First-principles data

compound & space group & system & theory & remark & result \\
\hline
AgCu5Sn2 & Pmm2, No. 25 & - & rSCAN & - & density of states within about 0.4 eV of the Fermi level 0.238 states/eV per atom \\
BaPCl & Cc & S substituting for Cl, under -3% of biaxial strain in the (001) plane (on the ordered crystal's own axes), 12.5% S & DFT-PBEsol & doubtful & net spin moment of the cell 1 μB \\
thortveitite-type Mn2V2O7 & - & (110) slab, 5.1 Å thick film & DFT-PBE & - & surface energy 0.40 J/m2 \\
perovskite KZnF3 & - & Ga(Zn), 25% Ga doping & LAK & doubtful: the moment doesn't fit the electron count, so bands are partly filled on this k-mesh & net spin moment of the cell 0.594 μB; largest spin moment on one atom 0.265 μB \\